Simulation summary

| compound | space group | functional | cell volume per atom [Å^3/atom] |
|---|---|---|---|
| Ge1 Ni1 Zr4 | I422 | GGA-PBEsol | 18.6 |
| Rb2LiInF6 | Fm-3m | B1WC | 14.6 |
| Mo2 Se2 Te4 W1 | P-6m2 | rVV10 | 25.4 |
| ordered HgS0.25Te0.75 | P3m1 | r²SCAN | 33.1 |